First-principles data

* non-crystalline Al2O3 with an areal fluorine density of 7.2 atoms nm⁻², reaction Hf(OtBu)4 → Hf(OtBu)3* + OtBu* (Hf(OtBu)4 = tetrakis(tert-butoxo)hafnium), 2.22 nm² cell, gas at 10 Pa: transition-state theory on optB88-vdW//r2SCAN+rVV10 (remark: r2SCAN+rVV10 missed its lab check on sticking probabilities; a higher saddle may lie on the way; an unconfirmed saddle; includes a rearrangement of the surface; one patch of a glass that a learned potential made; the slab has a lower form; with estimated vibrations) common logarithm of the net per-site reaction rate in s⁻¹ at 150 °C, competition from other reactions ignored 4.1, common logarithm of the net per-site reaction rate in s⁻¹ at 250 °C, competition from other reactions ignored 4.0, common logarithm of the net per-site reaction rate in s⁻¹ at 350 °C, competition from other reactions ignored 4.0, common logarithm of the net per-site reaction rate in s⁻¹ at 450 °C, competition from other reactions ignored 4.0
* a-SiO2 slab with 4.1 surface OH per nm², H2O adsorbed on a full inhibitor layer of CF3COOH (bound by CF3COOH + OH* → C2O2F3* + H2O; 3.4 per nm²), 1.45 nm² cell, gas at 10 Pa: transition-state theory on HSE06-D3(BJ)//r2SCAN+rVV10 (remark: r2SCAN+rVV10 missed its lab check on layers' densities and losses; one patch of a glass that a learned potential made; the slab has a lower form) log10 of the equilibrium fractional coverage by the intact molecule at 250 °C, ignoring reactions -7.2
* a-HfO2 slab with 6.7 surface OH per nm², reaction O-H* + HfCpCl3 → O-Hf(C5H5)Cl2* + HCl (HfCpCl3 = trichloro(cyclopentadienyl)hafnium) at a full inhibitor layer of butanethiol (bound by BuSH + OH* → C4H9S* + H2O; 3.3 per nm²), 1.19 nm² cell: ωB97M-V//r2SCAN+rVV10 (remark: not checked against measurements; one patch of a glass that a learned potential made) reaction energy from the separated reactants to the separated products -0.58 eV
* bare Rh(111) slab, reaction [C4H9S]* + MoO2Cl2 → Cl* + [C4H9S]MoO2Cl at a full inhibitor layer of butanethiol (bound by BuSH → C4H9S* + ½ H2; 7.0 per nm²), 0.99 nm² cell, gas at 10 Pa: transition-state theory on optB88-vdW//r2SCAN+rVV10 (remark: not checked against measurements; a lower path may exist; an inhibitor lifts off the surface, over an unknown barrier; from a constrained structure, not a true saddle; includes a rearrangement of the surface; its electronic state is in doubt; r2SCAN+rVV10's magnetism here may be an artefact; with estimated vibrations) lg(k/s⁻¹) for the reaction starting from the adsorbed state, 400 °C -25.6
* Si0.5Ge0.5(100) surface in which each Si–Ge dimer has OH on Si and H on Ge, with the OH alternating between the two sides of the row, reaction Ge-H* + Ru(EtCp)2 → Ge-Ru(EtCp)* + EtCpH (Ru(EtCp)2 = bis(ethylcyclopentadienyl)ruthenium) at a full inhibitor layer of (dimethylamino)trimethylsilane (bound by SiMe3(NMe2) + H* → SiC3H9* + C2H7N; 3.3 per nm²), 1.22 nm² cell, gas at 10 Pa: transition-state theory on HSE06-D3(BJ)//r2SCAN+rVV10 (remark: not checked against measurements; a structure isn't fully relaxed; from a constrained structure, not a true saddle; one random arrangement of the alloy; with estimated vibrations) Arrhenius activation energy at 250 °C, relative to the adsorbed state 6.67 eV, lg(k/s⁻¹) for the reaction starting from the adsorbed state, 250 °C -50.7, log10 of the reactive sticking probability at 250 °C -64.5
* bare W(110) slab, reaction MoCl5 → MoCl4* + Cl* at a full inhibitor layer of pinacolborane (bound by HBpin → BC6H12O2* + ½ H2; 2.7 per nm²), less one molecule per cell,, 1.48 nm² cell, gas at 10 Pa: transition-state theory on optB88-vdW//r2SCAN+rVV10 (remark: not checked against measurements; from a constrained structure, not a true saddle; other bonds change too; with estimated vibrations) common logarithm of the net per-site reaction rate in s⁻¹ at 250 °C, competition from other reactions ignored 4.1, common logarithm of the net per-site reaction rate in s⁻¹ at 400 °C, competition from other reactions ignored 4.1, common logarithm of the net per-site reaction rate in s⁻¹ at 550 °C, competition from other reactions ignored 4.0
* clean (100)-oriented TiN surface, reaction [C2H6N]* + RuCpEt(CO)2 → [C2H6N]Ru(C5H5)Et(CO)* + CO (RuCpEt(CO)2 = dicarbonyl(cyclopentadienyl)(ethyl)ruthenium) at a full inhibitor layer of bis(dimethylamino)dimethylsilane (bound by SiMe2(NMe2)2 → SiC4H12N* + C2H6N*; 1.1 per nm²), less one molecule per cell,, 1.78 nm² cell, gas at 10 Pa: transition-state theory on rev-vdW-DF2//r2SCAN+rVV10 (remark: not checked against measurements; an unconfirmed saddle; with estimated vibrations) common logarithm of the net per-site reaction rate in s⁻¹ at 150 °C, competition from other reactions ignored -20.0, common logarithm of the net per-site reaction rate in s⁻¹ at 250 °C, competition from other reactions ignored -16.5, common logarithm of the net per-site reaction rate in s⁻¹ at 350 °C, competition from other reactions ignored -14.2
* bare C54-TiSi2(001), methoxo(methyl)bis(methylcyclopentadienyl)hafnium adsorbed, 1.57 nm² cell: r2SCAN+rVV10 (remark: a lower, reacted state exists; the slab has a lower form) shift in the slab cell's dipole moment caused by adsorption (positive end towards vacuum counted as positive) 0.80 e Å, change in work function upon adsorption -0.93 eV, ΔE_ZPE of adsorption 0.06 eV, entropy change on adsorption (harmonic approximation, 250 °C, 1 bar) -262 J/(mol K)
* bare Cu(111) slab, reaction [C4H10O3Si]* + Ru(tmm)(CO)3 → [C4H10O3Si]Ru(tmm)(CO)2* + CO (Ru(tmm)(CO)3 = tricarbonyl(trimethylenemethane)ruthenium) at a full inhibitor layer of butyltrihydroxysilane (bound by Si(nBu)(OH)3 → SiC4H11O3* + ½ H2; 5.4 per nm²), less one molecule per cell,, 1.48 nm² cell, gas at 10 Pa: transition-state theory on r2SCAN+rVV10 (remark: not checked against measurements; a lower path may exist; from a constrained structure, not a true saddle; the final products' energy is unknown; the reference layer relaxed to a lower form; with estimated vibrations) common logarithm of the net per-site reaction rate in s⁻¹ at 150 °C, competition from other reactions ignored -46.3, common logarithm of the net per-site reaction rate in s⁻¹ at 250 °C, competition from other reactions ignored -37.6, common logarithm of the net per-site reaction rate in s⁻¹ at 350 °C, competition from other reactions ignored -31.8
* bare Ru(0001) slab, bis(diethylamino)silane adsorbed on a full inhibitor layer of butanethiol (bound by BuSH → C4H9S* + ½ H2; 5.7 per nm²), less one molecule per cell,, 1.57 nm² cell: optB88-vdW//r2SCAN+rVV10 (remark: not checked against measurements) molecular E_ads, negative for exothermic adsorption -0.91 eV
* hydroxylated (0001) surface of hexagonal La2O3 with 10.0 OH groups per nm², reaction [C6H6N]* + MoCl5 → Cl* + [C6H6N]MoCl4 at a full inhibitor layer of aniline (bound by aniline + OH* → C6H6N* + H2O; 3.3 per nm²), less one molecule per cell,, 1.20 nm² cell: r2SCAN+rVV10 (remark: the slab has a lower form; the surface has many forms, and lower ones may exist) atoms-in-molecules (AIM) charge of the reacting La atom at the transition state 2.16 e, atoms-in-molecules (AIM) charge of the reacting N atom at the transition state -1.27 e, atoms-in-molecules (AIM) charge of the reacting Mo atom at the transition state 1.91 e, atoms-in-molecules (AIM) charge of the reacting Cl atom at the transition state -0.67 e
* amorphous Si3N4 with surface densities of 4.3 NH2 and 4.3 NH per nm², bis(ethylcyclopentadienyl)ruthenium adsorbed on a full inhibitor layer of 1,2-ethanedithiol (bound by ethanedithiol + NH2* → C2H5S2* + NH3; 3.4 per nm²), 1.16 nm² cell, gas at 10 Pa: transition-state theory on optB88-vdW//r2SCAN+rVV10 (remark: not checked against measurements; crowded by its periodic images; one patch of a glass that a learned potential made; the reference layer relaxed to a lower form; the slab has a lower form; with estimated vibrations) log10 of the equilibrium fractional coverage by the intact molecule at 250 °C, ignoring reactions -6.0
* bare Pt(111) slab, reaction Ru(acac)2(CO)2 → Ru(acac)(CO)2* + acac* (Ru(acac)2(CO)2 = bis(acetylacetonato)dicarbonylruthenium), 1.67 nm² cell, gas at 10 Pa: transition-state theory on r2SCAN+rVV10 (remark: this method missed its lab check on sticking probabilities; a higher saddle may lie on the way; its electronic state is in doubt; the adsorbed molecule has a nearly broken bond; the saddle may be that of another motion; with estimated vibrations) log10 of the prefactor of the reaction from the adsorbed state in s⁻¹ at 250 °C 14.5, lg(k/s⁻¹) for the reaction starting from the adsorbed state, 250 °C 4.6
* bare Mo(110) slab, reaction WCl5 → WCl* + Cl* + Cl* + Cl* + Cl*, 1.12 nm² cell, gas at 10 Pa: transition-state theory on optB88-vdW//r2SCAN+rVV10 (remark: r2SCAN+rVV10 missed its lab check on sticking probabilities; an upper limit; no saddle was found) common logarithm of the net per-site reaction rate in s⁻¹ at 150 °C, competition from other reactions ignored 4.1, common logarithm of the net per-site reaction rate in s⁻¹ at 250 °C, competition from other reactions ignored 4.1, common logarithm of the net per-site reaction rate in s⁻¹ at 350 °C, competition from other reactions ignored 4.0, common logarithm of the net per-site reaction rate in s⁻¹ at 450 °C, competition from other reactions ignored 4.0
* wurtzite CoO(0001) with 5.7 bridging OH per nm² (a model of native cobalt oxide), reaction [C4H9O3P]H* + MoO2Cl2 → [C4H9O3P]MoOCl2(OH)* at a full inhibitor layer of butylphosphonic acid (bound by BuPO3H2 → PC4H10O3* + H*; 2.8 per nm²), 1.40 nm² cell, gas at 10 Pa: transition-state theory on optB88-vdW//r2SCAN+rVV10 (remark: not checked against measurements; this method nearly closes the oxide's gap; with estimated vibrations) lg(k/s⁻¹) for the reaction starting from the adsorbed state, 400 °C 12.1
* Cu2O(100) with 5.6 bridging OH/nm² (model of native copper oxide), reaction O-[C4H12NSi]* + HfCl4 → O-HfCl3* + [C4H12NSi]Cl at a full inhibitor layer of bis(dimethylamino)dimethylsilane (bound by SiMe2(NMe2)2 + H* → SiC4H12N* + C2H7N; 1.4 per nm²), less one molecule per cell,, 1.43 nm² cell: optB88-vdW//r2SCAN+rVV10 (remark: not checked against measurements) TS energy relative to separated reactants 0.35 eV, barrier height measured from the adsorbed state 2.02 eV, reaction energy with the products still adsorbed, referenced to the separated reactants -0.78 eV, reaction energy from the separated reactants to the separated products -0.15 eV